Simulation summary

SrAgBeF5 (Cmcm) was studied in DFT (r2SCAN), where its electron effective mass along [001] equals 0.58 mₑ, its electron effective mass m_e* along the b direction equals 0.72 mₑ and its electron m* (∥ a) equals 0.81 mₑ. Within r²SCAN+rVV10, FrCeTe2 (R-3m) is found to have a m_e* in the ab plane of 13 mₑ. cerium scandium iodide (Ce₂ScI₆) (C2/m, no. 12) was studied in r²SCAN+rVV10, where its electron effective mass m_e* along the b direction equals 0.84 mₑ, its effective electron mass at 25° to the [101] direction equals 3.0 mₑ and its effective electron mass at 2° to the [101̄] direction equals 30 mₑ. Y₂OS₂ (P2₁/c, no. 14) was studied in DFT (r2SCAN), where its electron effective mass m_e* along the b direction equals 1.4 mₑ, its effective electron mass at 9° to the c direction equals 2.5 mₑ and its m_e* at 9° from the (100) plane normal equals 13 mₑ. Within DFT (r2SCAN), Cs2Be2O3 (P21/c) is found to have an electron effective mass m_e* along the b direction of 0.43 mₑ, a m_e* at 23° from the (100) plane normal of 0.47 mₑ and an effective electron mass at 4° to the [101̄] direction of 0.53 mₑ. Within DFT (r2SCAN), SiO₂ (P1̄, no. 2) is found to have an electron m* (∥ a) of 0.56 mₑ, an effective mass of electrons normal to the (010) plane of 0.66 mₑ and an effective electron mass at 2° to the c direction of 0.82 mₑ. Experimentally, SiO2 (amorphous) has an electron mass of 0.5 m_e (film, tunnelling effective mass, thermally grown thin oxide, Fowler-Nordheim tunnelling). Within DFT (r2SCAN), Ba3LaV3O12 (Cm) is found to have an electron effective mass m_e* along the b direction of 2.4 mₑ and an electron effective mass m* parallel to the reciprocal axis a* of 14 mₑ. TiHTeI (R3m, no. 160) was studied in r²SCAN+rVV10, where its m_e* in the ab plane equals 1.2 mₑ and its electron effective mass along [001] equals 0.83 mₑ. La3Re2O10 (C2/m) was studied in DFT (r2SCAN), where its electron effective mass m_e* along the b direction equals 2.8 mₑ, its electron effective mass m* parallel to the reciprocal axis a* equals 3.4 mₑ and its electron effective mass along [001] equals 9.2 mₑ. Cu₃VTeS₃ (R3m, no. 160) was studied in DFT (r2SCAN), where its m_e* in the ab plane equals 2.3 mₑ and its electron effective mass along [001] equals 2.1 mₑ. Within r²SCAN+rVV10, CsZrSe₂F (P2₁/m, no. 11) is found to have an electron effective mass m_e* along the b direction of 0.33 mₑ and an effective electron mass at 4° to the c direction of 16 mₑ. Tl₃Y(BO₃)₂ (P3̄m1, no. 164) was studied in DFT (r2SCAN), where its m_e* in the ab plane equals 1.1 mₑ and its electron effective mass along [001] equals 0.56 mₑ. Ac₂NSBr (C2/m, no. 12) was studied in r²SCAN+rVV10, where its electron effective mass m_e* along the b direction equals 0.32 mₑ, its effective electron mass at 6° to the [101̄] direction equals 0.53 mₑ and its effective electron mass at 27° to the [101] direction equals 1.1 mₑ. Within r²SCAN+U+rVV10, manganese tin iodide (MnSnI₄) (C2/m, no. 12) is found to have an electron effective mass along [001] of 0.33 mₑ, an electron effective mass m_e* along the b direction of 0.37 mₑ and an electron effective mass m* parallel to the reciprocal axis a* of 18 mₑ. rubidium lead fluoride (Rb₂PbF₆) (P3̄m1, no. 164) was studied in DFT (r2SCAN), where its m_e* in the ab plane equals 0.97 mₑ and its electron effective mass along [001] equals 1.2 mₑ. Na₄ZnP₆O₁₈·6H₂O (P1̄, no. 2) was studied in DFT (r2SCAN), where its effective electron mass at 3° to the [110] direction equals 0.52 mₑ, its effective electron mass at 17° to the [11̄0] direction equals 0.53 mₑ and its electron mass 14° off the ab-plane normal equals 0.55 mₑ. Within r²SCAN+rVV10, promethium protactinium selenide (PmPaSe₄) (C2/m, no. 12) is found to have an electron effective mass m_e* along the b direction of 2.6 mₑ and an electron effective mass along [001] of 4.3 mₑ. silver gold sulfide (AgAu₃S₂) (R3̄m, no. 166) was studied in r²SCAN+rVV10, where its m_e* in the ab plane equals 0.40 mₑ and its electron effective mass along [001] equals 0.45 mₑ. Within r²SCAN+rVV10, Na₄Ge₂Se₅ (P1̄, no. 2) is found to have an electron effective mass m_e* at 4° from a of 0.37 mₑ, an electron mass 10° off the ab-plane normal of 0.48 mₑ and a conduction-band effective mass 6° off the ac-plane normal of 4.0 mₑ. Within r²SCAN+U, MgVP₄O₁₂ (C2/c, no. 15) is found to have a m_e* at 15° from the (100) plane normal of 0.50 mₑ, an electron effective mass m_e* along the b direction of 0.52 mₑ and an effective electron mass at 15° to the c direction of 0.58 mₑ. C₁₇H₁₈BrO₂P (P1̄, no. 2) was studied in r²SCAN+rVV10, where its effective electron mass at 18° to the [111] direction equals 2.9 mₑ, its effective electron mass at 4° to the [11̄0] direction equals 5.4 mₑ and its effective electron mass at 22° to the [110] direction equals 6.6 mₑ. Within DFT (r2SCAN), cesium calcium hydride (Cs₄Ca₃H₁₀) (I4/mmm, no. 139) is found to have a m_e* in the ab plane of 0.49 mₑ. Within DFT (r2SCAN), RbPbPO₄ (P2₁/m, no. 11) is found to have an electron m* (∥ a) of 0.51 mₑ and an electron effective mass m_e* along the b direction of 0.64 mₑ. Within r²SCAN+rVV10, rubidium yttrium plutonium sulfide (Rb₃YPu₂S₆) (C2/m, no. 12) is found to have an electron effective mass m_e* along the b direction of 15 mₑ. Within r²SCAN+rVV10, Ba5Sn2Te2 (Cmce) is found to have an electron effective mass m_e* along the b direction of 0.92 mₑ, an electron effective mass along [001] of 1.3 mₑ and an electron m* (∥ a) of 2.7 mₑ. Ba3Y2UO9 (P-3m1) was studied in DFT (r2SCAN), where its electron effective mass along [001] equals 40 mₑ. RbLiTiS3 (C2/c) was studied in DFT (r2SCAN), where its effective electron mass at 20° to the [101] direction equals 0.55 mₑ, its effective electron mass at 18° to the [101̄] direction equals 1.1 mₑ and its electron effective mass m_e* along the b direction equals 38 mₑ. K2Fe3(P2O7)2·2H2O (P21/c) was studied in r²SCAN+U, where its electron effective mass m_e* along the b direction equals 38 mₑ. Within r²SCAN+rVV10, cesium silver copper iodide (CsAgCu₂I₄) (I222, no. 23) is found to have an electron m* (∥ a) of 0.30 mₑ, an electron effective mass m_e* along the b direction of 0.50 mₑ and an electron effective mass along [001] of 0.56 mₑ. cobalt vanadium bromide (CoVBr₆) (C2/m, no. 12) was studied in r²SCAN+U+rVV10, where its effective electron mass at 14° to the c direction equals 2.1 mₑ, its m_e* at 14° from the (100) plane normal equals 3.9 mₑ and its electron effective mass m_e* along the b direction equals 15 mₑ. Within r²SCAN+rVV10, cesium zinc neptunium sulfide (CsZnNpS₃) (Cmcm, no. 63) is found to have an electron m* (∥ a) of 0.22 mₑ, an electron effective mass along [001] of 1.6 mₑ and an electron effective mass m_e* along the b direction of 1.8 mₑ. Within DFT (r2SCAN), barium cerium tantalum nitride (Ba₂CeTa₂N₆) (I4/mmm, no. 139) is found to have a m_e* in the ab plane of 1.8 mₑ.